First-principles data

HfO2 in Pca21, Zr on Hf's site next to a vacancy of O, charge -1, spin 1/2, on the O site with 4 Hf at a mean 2.18 Å, about C1 symmetry, nucleus: O with 2 Hf at 2.01 to 2.08 Å and 1 Zr at 2.21 Å, 2.21 Å from the atom with the most spin; DD-PBE0 on HSE06 geometries (remark: the electron may be partly the host's own); isotropic ¹⁷O hyperfine constant A_iso: -8.42 MHz; anisotropic ¹⁷O hyperfine coupling constant b (A∥ = a + 2b): -3.86 MHz; CQ(¹⁷O): 1.85 MHz; N↑ − N↓ in the atom's Voronoi cell: 0.053 electrons
monoclinic ZrO2 in P21/c, Nb on Zr's site next to Sc on Zr's site, charge -1, spin 1/2, about C1 symmetry, nucleus: O with 3 Zr at 2.16 to 2.27 Å and 1 Nb at 2.17 Å, 2.17 Å from the atom with the most spin; r2SCAN on HSE06 geometries (remark: in a test radical the isotropic part was over 25% off the all-electron value); isotropic ¹⁷O hyperfine constant A_iso: -1.75 MHz; anisotropic ¹⁷O hyperfine coupling constant b (A∥ = a + 2b): -3.78 MHz
alpha-alumina in No. 167, complex of Ge at the Al position and Zn at the Al position (Ge_Al–Zn_Al), charge -1, spin 1/2, about C3 symmetry, nucleus: O with 4 Al at 1.83 to 2.00 Å, 4.24 Å from the atom with the most spin, mean of 3 alike; PBEsol on HSE06 geometries (remark: this charge is never the stable one); isotropic ¹⁷O hyperfine constant A_iso: -7.94 MHz; anisotropic ¹⁷O hyperfine coupling constant b (A∥ = a + 2b): -0.86 MHz; CQ(¹⁷O): 2.04 MHz; N↑ − N↓ in the atom's Voronoi cell: 0.006 electrons